Computed values

We ran DD-PBE0 on HSE06 geometries on the complex formed by a cadmium-for-gallium substitution and a cadmium-for-gallium substitution in wurtzite gallium mononitride (charge state -1, total spin 1/2, point group approx. Cs) and found that its net spin on all the Cd atoms is 0.06 electrons, its net spin on all the Ga atoms is -0.01 electrons and its net spin on all the N atoms is 0.95 electrons. We ran HSE06 hybrid DFT on a cadmium-for-magnesium substitution in magnesium monoxide (MgO) in Fm-3m (charge +1, spin 1/2, about D2h symmetry) and found that its net spin on all the Cd atoms is 0.12 electrons, its net spin on all the Mg atoms is -0.01 electrons and its net spin on all the O atoms is 0.89 electrons. We ran PBEsol on HSE06 geometries on Cd on Si's site in alpha-quartz SiO2 in P3221 (charge -1, spin 1/2, about C1 symmetry) and found that its net spin on all the Cd atoms is 0.01 electrons, its net spin on all the O atoms is 0.99 electrons and its net spin on all the Si atoms is 0.00 electrons.